{"compound": "TaCu", "space_group": "P4/nmm", "method": "DFT (PBEsol)", "lowest zone-centre optic mode frequency (negative when imaginary) [cm⁻¹]": 86.39}
{"compound": "TaNbMnB4", "space_group": "Imm2", "system": "Sn_Ta center, 1 in 5", "method": "DFT (PBEsol)", "a-axis length [Å]": 3.048, "lattice constant b [Å]": 3.216, "c lattice constant [Å]": 13.69, "average distance from the dopant site to its 7 nearest neighbors [Å]": 2.475, "ΔV_atom/V_atom [%]": 1.031}
{"compound": "Pb2CdSe2Te", "space_group": "Immm", "system": "neutral Se_Cd center, 30-atom cell", "method": "r2SCAN meta-GGA", "mean outward relaxation of the nearest neighbours around the defect [Å]": 0.022, "maximum change in position of a host atom [Å]": 0.448}
{"compound": "Hf4ZrTi3O4", "space_group": "Cm", "method": "MACE-MPA-0 (machine-learned potential)", "polycrystalline shear wave velocity [km/s]": 2.639, "Debye temperature from elastic constants [K]": 362.4}
{"compound": "PtAg", "space_group": "P-3m1", "system": "(10-11) surface, 9.3 Å film", "method": "EAM (force field)", "surface energy [J m⁻²]": 1.69}
{"compound": "Zr8RhPd3", "space_group": "P4/mmm", "system": "Cd_Pd center (site 2 of 2), 1 in 12", "method": "BEEF-vdW", "N(E) within ~0.4 eV of E_F [states/eV per atom]": 0.789}
{"compound": "TiNbGaC", "space_group": "P-6m2", "system": "Si_C center, 12.5% Si", "method": "HSE06 hybrid DFT", "N(E) within ~0.4 eV of E_F [states/eV per atom]": 0.261}
{"compound": "SrBiO2Br", "space_group": "P21/m", "system": "(010) face, 6.4 Å film", "method": "HSE12", "remark": "doubtful: the cell's symmetry or starting geometry may have kept it from a lower structure", "calculated VBM–CBM gap [eV]": 4.60}
{"compound": "Ca2AgO6I", "space_group": "R3", "system": "Pd_Ag center, 1 in 4", "method": "r2SCAN meta-GGA", "remark": "doubtful: it includes the strain energy of another functional's geometry", "substitution energy E_sub [eV]": 1.40}
{"compound": "ScSnO2", "space_group": "R-3m", "system": "(11-20) face, 6.4 Å film", "method": "r2SCAN meta-GGA", "surface energy [J m⁻²]": 1.10}
{"compound": "Mg2PdAu8", "space_group": "C2/m", "system": "(110) face, 11.6 Å film", "method": "r2SCAN meta-GGA", "N(E) within ~0.2 eV of E_F [states/eV per atom]": 0.293}
{"compound": "Ga3SeS2", "space_group": "Cm", "system": "two-dimensional crystal, 2 layers", "method": "HSE06+D3(BJ)", "calculated smallest valence-to-conduction band gap at the same k-point [eV]": 2.747, "hole effective mass (harmonic mean over directions) [m_0]": 4.514}
{"compound": "LaYRuPd", "space_group": "F-43m", "system": "(110) face, 9.9 Å film", "method": "vdW-DF3-opt1", "remark": "doubtful: it includes the strain energy of another functional's geometry", "surface energy [J m⁻²]": 1.19}
{"compound": "Mg3RuPd2Ge3", "space_group": "P-62m", "method": "optB88-vdW", "remark": "doubtful: it includes the strain energy of another functional's geometry", "heat of formation [eV/atom]": -0.46}
{"compound": "MoAlSb", "system": "(100) slab, about 9 Å thick, with Ga for the outermost Al", "method": "DFT (PBEsol)", "work function Φ [eV]": 4.49}
{"compound": "Ti2W2CN", "space_group": "I-4m2", "method": "vdW-DF", "calculated VBM–CBM gap [eV]": 0.00}